Ba2YCu5S6 (barium yttrium copper sulfide) (C2/m, #12), (10-1) face, Cu termination above 2 S, from the bulk band edges by r2SCAN => conduction band minimum below the vacuum level 3.77 eV
Ba2CdB6O12 (R-3, #148), (10-11) face, O termination above O, from the bulk band edges by HSE06 => conduction band minimum below the vacuum level 1.61 eV
AgZn2GaS4 (silver zinc gallium sulfide) (I-42m, #121), (110) face, AgGaS2 termination above S, from the bulk band edges by HSE06 => conduction band minimum below the vacuum level 3.82 eV
Rb2Mn3O4 (rubidium manganese oxide) (C2/c, #15), (010) face, 2 Rb (out of Rb2Mn2O2) termination above 2 O, Mn2O2 (out of Rb2Mn2O2) and Mn, from the bulk band edges by HSE06 (remark: The ionisation energy lies outside the usual range, so it may be wrong) => conduction band minimum below the vacuum level -0.37 eV